Benchmark for Li (Im-3m)

Resistivity at 300 K
- calculated, DFT (PBEsol): 11.09 μΩ cm
- calculated, r2SCAN meta-GGA: 9.891 μΩ cm
- measured: 8.55 μΩ cm (DC)
- measured: 9.35 μΩ cm (bcc, 295 K)
- measured: 8.6 μΩ cm (293 K)